Computed values

HISS gives O vacancy with 2 added H atoms near the monoclinic HfO<sub>2</sub>(001)/amorphous SiO<sub>2</sub> interface (2.5 Å into the monoclinic HfO2 from interface 1) (remark: one site in one model; the passivant doesn't stay bonded at the defect; its depth differs with its charge; the same calculation in HSE06 missed its lab check) a trap level E<sub>t</sub>(+4/+2) above E<sub>V</sub> of monoclinic HfO<sub>2</sub> of 2.55 eV.